Computed values

Task: estimate the B1WC result for Sc4TeSe5 in C2 (remark: doubtful: it includes the strain energy of another functional's geometry).
Answer: alloy formation enthalpy from the R-3c parent compounds Sc2Te3 and Sc2Se3 15.01 meV/atom